LAK ΔSCF on r²SCAN geometries gives an In atom (neighbours O at 2.08, 2.13, 2.13, 2.14 and 2.16 Å; nearest metal Ga at 2.97 Å) in a-In–Ga–Zn–O with cation ratio In:Ga:Zn = 1:3:2 (pristine, quenched model 7) (remark: not checked against measurements; a learned potential made the glass) an In 3d binding energy relative to the average for indium in the defect-free film of 0.15 eV.
LAK ΔSCF on r²SCAN geometries predicts that an In atom (neighbours O at 2.03, 2.10, 2.15 and 2.23 Å; H at 1.83 Å; nearest metal Ga at 2.96 Å; 1.83 Å from the defect) at an O vacancy holding one H (charge +1; as H on metal; the missing O was bonded to 3 In; nearest metals In at 1.9 Å, In at 2.1 Å, In at 2.1 Å, Zn at 3.2 Å and Zn at 3.4 Å) in amorphous InGaZnO4 of low density (4.75 g/cm³) (remark: not checked against measurements; a learned potential made the glass; without the cell's charged background, about 0.2 eV higher per unit of positive charge) has an In 3d binding energy relative to the average for indium in the defect-free film of -0.07 eV.
LAK ΔSCF on r²SCAN geometries predicts that an In atom (with a share of the trapped electrons; neighbours O at 2.10, 2.19, 2.20 and 2.24 Å; nearest metal In at 2.99 Å; 2.86 Å from the defect) at interstitial H (charge -1; as a hydroxyl; nearest metals Ga at 2.3 Å, Zn at 2.5 Å, In at 2.7 Å, In at 2.8 Å and Zn at 2.8 Å) in a-In–Ga–Zn–O with cation ratio In:Ga:Zn = 2:1:1 (remark: not checked against measurements; a learned potential made the glass; it may ionize in a larger cell; metals trap two of the electrons, and in HSE06 such forms are almost never as stable as charge +1; includes a lasting rearrangement of the glass; without the cell's charged background, about 0.2 eV higher per unit of positive charge) has an In 3d binding energy relative to the average for indium in the defect-free film of -0.48 eV.
LAK ΔSCF on r²SCAN geometries predicts that an In atom (with a share of the trapped electrons; neighbours O at 2.19, 2.19, 2.25, 2.25 and 2.28 Å; nearest metal Zn at 3.01 Å; 3.05 Å from the defect) at interstitial H (charge -1; as a hydroxyl; nearest metals Ga at 2.3 Å, Zn at 2.4 Å, Zn at 2.7 Å, Zn at 2.8 Å and In at 3.0 Å) in a-In–Ga–Zn–O with cation ratio In:Ga:Zn = 1:3:6 (remark: not checked against measurements; a learned potential made the glass; metals trap two of the electrons, and in HSE06 such forms are almost never as stable as charge +1; without the cell's charged background, about 0.2 eV higher per unit of positive charge) has an In 3d binding energy relative to the average for indium in the defect-free film of -0.40 eV.
HSE06 ΔSCF on r²SCAN geometries predicts that an In atom (neighbours O at 2.10, 2.12, 2.17, 2.18, 2.18 and 2.35 Å; nearest metal In at 3.03 Å) in a-In–Ga–Zn–O with cation ratio In:Ga:Zn = 4:1:1 (pristine, quenched model 3) (remark: not checked against measurements; a learned potential made the glass) has an In 3d binding energy relative to the average for indium in the defect-free film of -0.11 eV.
r²SCAN ΔSCF gives an In atom (neighbours O at 2.07, 2.09, 2.21 and 2.37 Å; H at 1.78 Å; nearest metal Zn at 3.15 Å; 1.78 Å from the defect) at an O vacancy holding two H (charge 0; as two H on metals; the missing O was bonded to 3 In and 1 Zn; nearest metals In at 2.1 Å, In at 2.2 Å, Zn at 2.3 Å, In at 3.1 Å and In at 3.2 Å) in a-In–Ga–Zn–O with cation ratio In:Ga:Zn = 10:1:1 (remark: not checked against measurements; a learned potential made the glass) an In 3d binding energy relative to the average for indium in the defect-free film of -0.16 eV.
r²SCAN ΔSCF predicts that an In atom (with a share of the trapped electrons; neighbours O at 2.13, 2.14, 2.34 and 2.39 Å; nearest metal Ga at 2.68 Å; 1.66 Å from the defect) at an O vacancy (charge 0; the missing O was bonded to 1 In and 2 Ga; nearest metals Ga at 1.6 Å, In at 1.7 Å, Ga at 2.4 Å, Zn at 2.6 Å and In at 3.4 Å) in a-In–Ga–Zn–O with cation ratio In:Ga:Zn = 3:1:1 (remark: not checked against measurements; a learned potential made the glass) has an In 3d binding energy relative to the average for indium in the defect-free film of -0.28 eV.
LAK ΔSCF on r²SCAN geometries predicts that an In atom (with a share of the trapped electrons; neighbours O at 2.16, 2.17, 2.26 and 2.28 Å; nearest metal In at 2.93 Å; 3.53 Å from the defect) at interstitial H (charge -1; as a hydroxyl; nearest metals In at 2.6 Å, In at 2.7 Å, In at 3.0 Å, In at 3.2 Å and In at 3.2 Å) in amorphous In2O3 (remark: not checked against measurements; a learned potential made the glass; it may ionize in a larger cell; metals trap two of the electrons, and in HSE06 such forms are almost never as stable as charge +1; includes a lasting rearrangement of the glass; without the cell's charged background, about 0.2 eV higher per unit of positive charge) has an In 3d binding energy relative to the average for indium in the defect-free film of -0.26 eV.
HSE06 ΔSCF on r²SCAN geometries predicts that an In atom (neighbours O at 2.04, 2.08, 2.19, 2.19 and 2.24 Å; nearest metal Zn at 3.03 Å; 2.77 Å from the defect) at interstitial H (charge +1; as a hydroxyl; nearest metals Zn at 2.5 Å, In at 2.5 Å, In at 2.7 Å, In at 2.7 Å and In at 2.8 Å) in amorphous In-Zn oxide (In:Zn = 1:2) (remark: not checked against measurements; a learned potential made the glass; without the cell's charged background, about 0.2 eV higher per unit of positive charge) has an In 3d binding energy relative to the average for indium in the defect-free film of -0.02 eV.
LAK ΔSCF on r²SCAN geometries gives an In atom (neighbours O at 2.06, 2.18, 2.21, 2.34 and 2.52 Å; H at 1.76 Å; nearest metal Ga at 3.25 Å; 1.76 Å from the defect) at interstitial H (charge -1; as H on metal; nearest metals In at 1.8 Å, In at 2.2 Å, Ga at 2.3 Å, In at 2.6 Å and Ga at 3.5 Å) in amorphous oxide of In and Ga in the atomic ratio 2:1 (remark: not checked against measurements; a learned potential made the glass; usually not the lowest form at this charge; without the cell's charged background, about 0.2 eV higher per unit of positive charge) an In 3d binding energy relative to the average for indium in the defect-free film of -0.04 eV.
HSE06 ΔSCF on r²SCAN geometries gives an In atom (with a share of the trapped electrons; neighbours O at 2.07, 2.14 and 2.15 Å; nearest metal In at 2.87 Å; 1.81 Å from the defect) at an O vacancy (charge 0; the missing O was bonded to 4 In; nearest metals In at 1.8 Å, In at 2.2 Å, In at 2.3 Å, In at 2.4 Å and Ga at 3.6 Å) in amorphous oxide of In and Ga in the atomic ratio 3:1 (remark: not checked against measurements; a learned potential made the glass) an In 3d binding energy relative to the average for indium in the defect-free film of -0.34 eV.
HSE06 ΔSCF on r²SCAN geometries gives F on O's site next to In on Sn's site in rutile SnO2 [P42/mnm] (charge 0, atom: In with 5 O at 2.09 to 2.14 Å and 1 F at 2.29 Å, part of the defect) (remark: such values missed their lab check, which had only other elements) an In 3d BE shift referenced to the indium-on-tin defect with charge -1 of 0.77 eV.
r²SCAN ΔSCF on HSE06 geometries gives an In atom (bonded to 5 O at 2.05 to 2.20 Å; 3.5 Å from the defect's centre; 6.6 Å into the amorphous In3GaZn2O8 from the interface) at an O vacancy with added 2 H (charge +4; 5.7 Å into the amorphous In3GaZn2O8 from the interface) in a stack of a-Al2O3 on a-In3GaZn2O8 (remark: atoms' shifts narrowly missed their lab check; one small model of the interface; includes a wider rearrangement of the stack; the passivant doesn't stay bonded at the defect; the defect has rebonded away from its first site) an In 3d core-level shift with respect to the mean binding energy in the interior of a-In3GaZn2O8 without the defect of 1.20 eV.
r²SCAN ΔSCF gives an In atom (neighbours O at 2.09, 2.12, 2.17, 2.19, 2.35 and 2.46 Å; nearest metal Zn at 2.97 Å; 3.96 Å from the defect) at interstitial H (charge +1; as a hydroxyl; nearest metals Zn at 2.4 Å, Ga at 2.5 Å, Zn at 2.7 Å, Zn at 2.7 Å and Zn at 2.7 Å) in amorphous In-Ga-Zn oxide (In:Ga:Zn = 1:1:4) (remark: not checked against measurements; a learned potential made the glass; includes a lasting rearrangement of the glass; without the cell's charged background, about 0.2 eV higher per unit of positive charge) an In 3d binding energy relative to the average for indium in the defect-free film of 0.17 eV.
r²SCAN ΔSCF predicts that a metal with a share of the trapped electrons at interstitial H (charge -1; with two electrons trapped on metals) in a-In–Ga–Zn–O with cation ratio In:Ga:Zn = 2:1:3 (remark: not checked against measurements; a learned potential made the glass; without the cell's charged background, about 0.2 eV higher per unit of positive charge; some sites may ionize in a larger cell; most sites include a lasting rearrangement of the glass; most sites are probably less stable than at charge +1) has an In 3d XPS binding-energy shift from the element's average in the defect-free film (mean over 6 In-occupied sites) of -0.26 eV, a minimum In 3d core-level binding-energy shift over 6 In sites (relative to the In mean in the defect-free film) of -0.65 eV and a ΔBE(In 3d) relative to the In mean in the defect-free film (max of 6 In sites) of 0.17 eV.
HSE06 ΔSCF predicts that an In atom (bonded to 6 O at 2.03 to 2.48 Å; 3.9 Å from the defect's centre; 3.6 Å into the amorphous InGa3Zn2O8 from the interface) at C on O's site with added H (charge +3; 0.7 Å into the amorphous InGa3Zn2O8 from the interface) in a stack of amorphous HfO2 on amorphous InGa3Zn2O8 (remark: atoms' shifts narrowly missed their lab check; one small model of the interface; includes a wider rearrangement of the stack; atoms move off their sites; a lower structure may be missing) has a ΔE_B(In 3d) relative to the same atom in the defect-free system of 0.60 eV.